Relaxed structures from a DFT study of S substituting for Ni at the coincidence interface of Si-terminated NiSi2(111) with O-terminated α-quartz SiO2(0001)

They can include metastable forms and reference structures, such as a clean host or a free molecule. Learned potentials proposed many of the starting structures, and made any amorphous part.

A slab (Ni36O48SSi94), relaxed in r2SCAN with the first 33 atoms held:
179
Lattice="9.52 3.2978 0 -7.616 6.5957 0 0 0 39.83" pbc="T T F"
Si -4.753 6.442 14.971
Si -0.022 7.899 14.964
Si -1.244 3.285 15.147
Si 3.394 4.51 15.31
O 3.27 1.289 15.575
O 0.032 6.485 15.743
O -1.68 4.636 15.944
O 0.027 9.118 16.041
O -0.311 2.35 16.1
O 2.839 5.8 16.13
O -5.038 5.407 16.185
O 3.867 3.497 16.533
Si -0.934 5.776 16.896
Si 3.783 1.877 17.036
Si 0.15 2.378 17.685
Si 2.154 5.787 17.652
Si 0.15 8.963 17.681
Si -5.512 5.615 17.757
Si 5.957 5.669 17.897
Ni -1.815 7.686 18.267
Ni 2.075 1.288 18.502
Ni 4.016 4.518 18.508
Ni 0.282 4.607 18.478
Ni 7.779 4.514 18.612
Ni 2.062 7.893 18.561
Ni -3.65 4.499 18.675
Si 0.188 0.184 19.118
Si 5.871 3.309 19.104
Si 3.953 6.721 19.136
Si 2.116 3.443 19.202
Si -1.652 3.479 19.181
Si -3.659 6.703 19.183
Si 0.157 6.785 19.164
O 6.502 5.012 6.492
O -1.649 6.484 6.514
O 3.002 8.057 6.517
O 1.887 3.215 6.589
O 7.273 3.979 7.466
O 2.557 2.166 7.617
O -1.045 5.511 7.649
O 3.388 6.953 7.628
Si 6.285 5.11 8.09
Si -2.116 6.669 8.052
Si 2.559 8.287 8.055
Si 1.565 3.33 8.17
O -3.59 6.29 8.522
O 1.033 8.229 8.505
O 0.142 2.902 8.761
O 4.919 4.63 8.765
O -2.543 3.002 8.941
O -6.203 6.039 9.003
O -1.564 7.871 8.974
O 2.238 4.488 9.074
Si -4.744 6.31 9.644
Si -0.118 8.201 9.629
Si -1.128 3.185 9.718
Si 3.681 4.714 9.791
O -0.96 4.674 10.321
O 2.784 1.159 10.357
O 7.374 3.025 10.395
O 3.726 6.163 10.499
O -4.407 5.137 10.716
O 0.258 7.026 10.679
O -1.154 2.124 10.938
O 3.829 3.55 10.909
Si -0.328 5.705 11.398
Si 3.158 2.212 11.521
Si 4.381 7.233 11.517
Si 7.893 4.016 11.568
O 0.895 5.059 12.246
O 1.781 2.59 12.296
O 9.179 3.381 12.289
O -1.571 6.13 12.328
O 3.162 7.853 12.351
O 4.249 1.547 12.493
O 5.443 6.531 12.512
O 6.69 4.24 12.638
Si 1.129 3.765 13.205
Si 2.35 8.928 13.213
Si -2.46 7.068 13.274
Si 5.915 5.358 13.521
O -0.34 3.457 13.807
O 1.264 8.056 14.028
O -3.472 6.054 14.056
O -6.123 6.484 14.11
O -1.444 7.942 14.19
O 4.626 4.773 14.31
O 2.152 3.993 14.432
O -2.618 2.597 14.678
Si -1.744 7.788 20.62
Si 0.226 4.54 20.743
Si 3.999 4.475 20.738
Si 2.104 1.25 20.751
Si 7.814 4.536 20.819
Si 2.094 7.836 20.787
Si -3.572 4.552 20.858
Ni 5.905 3.388 21.524
Ni 4.012 6.691 21.53
Ni 0.202 0.147 21.583
Ni -1.672 3.433 21.607
Ni 2.105 3.436 21.619
Ni -3.62 6.743 21.599
Ni 0.178 6.744 21.566
Si 0.213 2.331 22.33
Si 4.004 2.329 22.309
Si -5.522 5.612 22.291
Si -1.701 5.645 22.31
Si 2.087 5.638 22.301
Si 5.921 5.607 22.284
Si 0.195 8.932 22.29
Si 5.894 3.425 23.845
Si 0.194 0.139 23.894
Si -1.696 3.441 23.905
Si 2.106 3.426 23.909
Si -3.614 6.713 23.889
Si 0.203 6.744 23.874
Si 3.998 6.708 23.862
Ni 4.01 2.311 24.64
Ni -5.521 5.591 24.634
Ni -1.69 5.644 24.64
Ni 5.901 5.625 24.621
Ni 0.185 8.952 24.62
Ni 0.195 2.336 24.67
Ni 2.097 5.638 24.658
Si 2.099 1.19 25.385
Si -3.599 4.525 25.401
Si 0.216 4.543 25.442
Si 4.004 4.522 25.392
Si 7.784 4.552 25.429
Si -1.694 7.834 25.415
Si 2.08 7.831 25.413
Si 0.182 2.326 26.993
Si 3.991 2.251 26.963
Si -1.646 5.651 26.971
Si 0.158 8.972 26.959
Si -5.522 5.463 27.065
Si 2.2 5.678 27.082
Si 5.794 5.682 27.05
Ni 2.068 1.152 27.654
Ni 4.007 4.377 27.656
Ni 0.219 4.53 27.744
Ni -3.48 4.582 27.669
Ni 7.771 4.57 27.721
Ni -1.683 7.839 27.727
Ni 1.964 7.88 27.684
Si 2.097 3.368 28.42
Si -3.606 6.734 28.445
Si 0.163 0.127 28.486
Si 5.896 3.433 28.526
Ni 3.989 6.723 28.545
Si -1.7 3.436 28.558
Si 0.191 6.718 28.552
Si 2.112 1.175 30.012
Si -3.768 4.442 29.986
Si 3.937 4.599 29.986
Si 2.239 7.741 30.018
Si 0.126 4.53 30.113
Si 7.81 4.457 30.064
Si -1.688 7.843 30.111
Ni 2.037 3.381 30.645
Ni -3.607 6.712 30.675
Ni 5.823 3.446 30.804
Ni -7.365 6.664 30.75
Ni 0.212 6.733 30.83
Ni -1.779 3.354 30.877
Ni 3.969 6.608 31.059
Si 3.914 2.307 31.508
Si 0.251 2.218 31.616
Si -5.443 5.62 31.629
Si 2.037 5.551 31.647
Si -1.736 5.687 31.554
Si 0.226 8.941 31.617
Si 5.85 5.561 31.787
Si 1.777 3.591 32.993
Si -2.638 4.245 33.137
Si -1.529 2.253 33.166
Si 6.534 3.605 33.233
Si 4.472 7.199 33.328
S 3.525 2.473 33.632
